HSE06 hybrid DFT gives rhombohedral BiLa3O (R-3m, no. 166) a density of states within about 0.4 eV of the Fermi level of 0.877 states/eV per atom.

rVV10 gives a substitutional Al impurity at the Ti site (Al_{Ti}) in monoclinic ordered Zr0.5Ti0.5Se2 (P2/m, no. 10) (1 in 4) a density of states within about 0.4 eV of the Fermi level of 0.247 states/eV per atom.